Computed values

* H-passivated Ge(001)-(2×1), reaction PH3(g) + H* → PH2* + H2(g) (exchange with a surface group; the two bonds swap partners) at a surface Sn atom next to Ge, 2.56 nm² simulation cell: r²SCAN+rVV10 length of the newly formed P-Sn bond in the product 2.53 Å
* the reaction SiH4* + I* → SiH3* + HI* on Si-terminated TaSi2(10-12): rev-vdW-DF2 (remark: the barrier may be far too high, as the path may not begin at the reactant's lowest pose) length of the breaking Si-H bond in the transition state 2.07 Å, length of the forming H-I bond in the transition state 1.93 Å, ν_imag of the transition state (magnitude, slab frozen) 681 1/cm, net Bader charge of the adsorbate at the transition state -0.66 e, ZPVE correction to the forward barrier height -0.13 eV
* interstitial O atom near the interface of Al2O3 with GaN(0001), 3.1 Å into the amorphous Al2O3 from interface 1, the Ga face, (0001), of GaN against Al2O3, bonded to 2 Al + 1 O at charge 0, bonded to 3 Al at charge -2: TASK (remark: one site in one model; the same calculation in HSE06 missed its lab check) Hubbard U of the defect level, U_eff, with q = -1 as the middle charge state -0.30 eV
* 4H-SiC (P63mc) with In on 6.25% of the C sites (3.0×10²¹ cm⁻³), periodic array of neutral dopants, site beside 4 Si (hexagonal), at the undoped r2SCAN lattice, site symmetry 3m, no spin-orbit coupling: HSE06 on r²SCAN geometries (remark: not checked against measurements; another form is close in energy, and other methods may prefer it) computed mean energy of the minority-spin In p level in the gap (above the valence band edge) 2.00 eV, computed bottom of the minority-spin In p level in the gap (above the valence band edge) 1.91 eV, computed top of the minority-spin In p level in the gap (above the valence band edge) 2.08 eV, filling of the minority-spin In p level in the gap 100 %, share on In of the minority-spin In p level in the gap 34 %
* hydroxylated wurtzite ZnO(0001), with 5.6 bridging OH per nm², surface Zn atom (bonded to 3 O, and to N of the adsorbate; 1.1 Å below the adsorbate-free surface's top heavy atom) beside the adsorbed product of the step OH* + aniline → NHPh* + H2O, coverage 0.92 per nm²: r²SCAN ΔSCF on r²SCAN+rVV10 geometries (remark: the slab has an unscreened polarization field; the product may have lower forms) relaxation contribution to the Zn 2p3/2 chemical shift with respect to the substrate peak 0.01 eV
* gas-phase reaction Si2H6 → 2 SiH3: optB88-vdW//PBE0-D3(BJ) (remark: not checked against measurements) enthalpy of reaction at 298 K 300.2 kJ mol⁻¹
* reaction cyclo[CH2CHCHCHCHCH]* → C6H6* + H* on Si-terminated tetragonal WSi2(112): rev-vdW-DF2 length of the breaking C-H bond in the transition state 1.55 Å, ν_imag of the transition state (magnitude, slab frozen) 739 1/cm, net Bader charge of the adsorbate at the transition state -0.55 e, ZPVE correction to the forward barrier height -0.17 eV
* gaseous PdCl, name: palladium monochloride: ωB97M-V without VV10//ωB97X-D3(BJ) total dipole moment 5.18 D
* amorphous In-Ga-Zn-O (In:Ga:Zn = 4:2:3), O atom (bonded to 2 In and 1 Ga; 3.14 Å from the defect) at an O vacancy (charge 0; the missing O was bonded to 3 In and 1 Zn; nearest metals In at 1.7 Å, In at 2.1 Å, Zn at 2.4 Å, In at 2.7 Å and Zn at 3.1 Å): DFT (r2SCAN) (remark: such values missed their lab check; a learned potential made the glass; it may ionize in a larger cell) electric quadrupole coupling constant C_Q of the O-17 nucleus 4.32 MHz, electric field gradient asymmetry parameter 0.35
* gaseous CF3CHFCHF2, name: 1,1,1,2,3,3-hexafluoropropane: ωB97M-V//ωB97X-D3(BJ) cation relaxation energy (E_relaxed − E_neutral geometry) -1.09 eV
* clean Si(001)-(2×1) surface, reaction PH3(g) → PH2* + H* (dissociative adsorption; PH2 goes to the Si atom and H to the Ga atom) at the two atoms of one dimer (bare Si and bare Ga), 2.36 nm² simulation cell: RPBE//r²SCAN+rVV10 (remark: not checked against measurements) overall reaction energy, from the separated reactants to the product -0.89 eV
* low-density amorphous InGaZnO4 (5.24 g/cm³), Ga atom (bonded to 4 O; 3.98 Å from the defect) at an O vacancy holding one H (charge -1; as H on metal; the missing O was bonded to 2 In and 2 Zn; nearest metals In at 1.7 Å, Zn at 1.8 Å, In at 2.1 Å, Zn at 2.3 Å and Ga at 3.4 Å): DFT (r2SCAN) (remark: such values missed their lab check; a learned potential made the glass; it may ionize in a larger cell; metals trap two of the electrons, and in HSE06 such forms are almost never as stable as charge +1) C_Q(⁷¹Ga) 5.5 MHz, electric field gradient asymmetry parameter 0.78
* gaseous MoH2Cl2⁻, quartet, anion of: dichlorodihydridomolybdenum: PBE0-D3(BJ)//ωB97X-D3(BJ) (remark: the doublet is spin-contaminated, so the true gap may differ much) electronic energy of the doublet relative to the quartet 0.59 eV
* unsupported (101) nanosheet comprising 5 cationic layers of t-ZrO2 (P42/nmc), 3 adsorbed NH3 per face per 45 Å² surface unit cell, indices based on a 3.6 × 3.6 × 5.2 Å unit cell: one-shot HSE06 on r²SCAN+rVV10 orbitals and geometries (remark: not checked against measurements; it may have no barrier to the lower form; sensitive to the arrangement of H; only metastable) change in ionization potential relative to the bare film (from the bulk VBM, averaged over both surfaces) -2.03 eV
* gaseous GeH4, name: germane: r²SCAN-D4//ωB97X-D3(BJ) (remark: this method's mean absolute error is over its lab check's limit) IE_v 12.01 eV
* reaction Ru(EtCp)(dmpd)* → Ru(cyclo[C(CH2CH2)CHCHCHCH])(dmpd)* + H* on Ru(10-11), dmpd: 2,4-dimethylpentadienyl: r²SCAN+rVV10//rev-vdW-DF2 (remark: the same calculation in rev-vdW-DF2 missed its lab check) E_a from the adsorbed reactant 0.85 eV, E_a,app (from the gas-phase reactant) -1.44 eV
* Mo at the fcc Rh Σ5 (210)[001] symmetric tilt GB, one solute per 0.81 nm² of boundary area: RPBE (remark: only its sign in r2SCAN was checked against measurements) free-surface minus interface segregation energy per solute atom (Rice-Wang, negative = embrittling), with the most stable site on either fracture surface -0.16 eV
* formation of RuH(CH3)(tmm)(CO)2 from Ru(tmm)(CO)2 and CH4 via gas-phase oxidative addition, tmm: trimethylenemethane: ωB97X-D3(BJ) atomic charge of Ru in the first reactant from Hirshfeld population analysis 0.34 e, internuclear distance of the reacting C–H bond in the second reactant 1.10 Å, Mayer bond order of the reacting C-H bond in the second reactant 1.00, Hirshfeld charge at the C center of the second reactant -0.17 e
* clean AlN (10-10), neutral C atom on N's site, 1.23 nm² simulation cell: r²SCAN+rVV10 (remark: this method missed its lab check) segregation energy, 6th atomic layer → first (top) atomic layer (negative = favourable) -0.85 eV, segregation energy, 6th atomic layer → 2nd atomic layer (negative = favourable) -0.49 eV, 6th-to-3rd-layer segregation energy, negative when segregation is favoured -0.23 eV, ΔE_seg (L6 → L4), <0 favourable -0.09 eV
* gallium(III) nitride (GaN) (space group P63mc, hexagonal), wurtzite phase, under uniaxial compressive stress in the [10-10] direction: DFT (r2SCAN) volumetric strain (expansion positive) under 12% compressive strain -5.9 %, volumetric strain (expansion positive) under 14% compressive strain -6.8 %, volumetric strain (expansion positive) under 16% compressive strain -7.7 %, volumetric strain (expansion positive) under 17% compressive strain -8.1 %
* amorphous In-Ga-Zn-O (In:Ga:Zn = 1:3:6), Ga atom (with a share of the trapped electrons; neighbours O at 1.86, 1.89 and 1.90 Å; nearest metal Ga at 2.51 Å; 1.67 Å from the defect) at an O vacancy (charge 0; the missing O was bonded to 1 In, 2 Ga and 1 Zn; nearest metals Ga at 1.7 Å, Ga at 1.7 Å, Zn at 1.8 Å, In at 2.7 Å and Ga at 3.2 Å): DFT (r2SCAN) (remark: such values missed their lab check; a learned potential made the glass) C_Q(⁷¹Ga) -10.4 MHz, electric field gradient asymmetry parameter 0.62
* the gas-phase dissociative ionization e⁻ + RhH(PF3)3 → Rh(PF3)3⁺ + H + 2 e⁻: ωB97M-V//ωB97X-D3(BJ) (remark: not checked against measurements) thermodynamic energy threshold E_thr at 0 K 10.48 eV
* Ta (space group Im-3m), Re on Ta's site: RPBE + defect scattering theory Δρ_0/c in the dilute limit 1.29 μΩ cm per at.%
* Ti impurity at the fcc Cu Σ9[1-10](111)/(-1-15) asymmetric tilt grain boundary, lowest-energy site, one solute atom per 1.00 nm²: DFT (r2SCAN) shortest Ti-Cu distance from the solute 2.55 Å, Bader charge on the Ti solute atom 1.40 e, local magnetic moment of the Ti solute from Hirshfeld analysis 0.00 Bohr magnetons, V_Vor(Ti solute) 13.2 Å3